First-principles data

compound & space group & case & method & remark & result \\
\hline
tetragonal YZn$_2$Al$_2$ intermetallic & I4/mmm & substitutional In impurity at the Al site, 25% In & r2SCAN+SOC & - & electronic density of states near the Fermi level (within about 0.4 eV) 0.250 states/eV per atom \\
orthorhombic As1 Sb7 & Fmm2 & - & HSE06+D3(BJ) & doubtful & electronic density of states near the Fermi level (within about 0.4 eV) 0.106 states/eV per atom \\
cubic CaAuAgIn intermetallic & F$\bar{4}$3m & neutral Ca-site vacancy, 32-atom cell & r2SCAN+SOC & - & electronic density of states near the Fermi level (within about 0.4 eV) 0.384 states/eV per atom \\
monoclinic Ti$_5$ZnAl$_2$ intermetallic & C2/m & substitutional Cd impurity at the Al site, 1 in 8 & DFT-LDA & - & electronic density of states near the Fermi level (within about 0.4 eV) 1.030 states/eV per atom \\
tetragonal Ba$_2$CaPd$_3$Bi$_4$ intermetallic & P$\bar{4}$m2 & neutral Ba-site vacancy, 30-atom cell & DFT-LDA & - & electronic density of states near the Fermi level (within about 0.4 eV) 0.521 states/eV per atom \\
9R-BaRuO$_3$ & R$\bar{3}$m & substitutional Hf impurity at the Ru site (site 1 of 2), 1 in 6 & HISS & - & electronic density of states near the Fermi level (within about 0.4 eV) 0.233 states/eV per atom \\
tetragonal ZrMoAl$_6$ intermetallic & P4/mmm & - & hybrid DFT (HSE06) & - & electronic density of states near the Fermi level (within about 0.4 eV) 0.196 states/eV per atom \\
monoclinic Ag3 Br4 Cl1 & Cm & - & DFT (r2SCAN) & - & electronic density of states near the Fermi level (within about 0.4 eV) 0.413 states/eV per atom; enthalpy of mixing ΔH$_{mix}$ from the C2/m end members Ag$_3$Cl$_5$ and Ag$_3$Br$_5$ 0.839 meV atom⁻¹ \\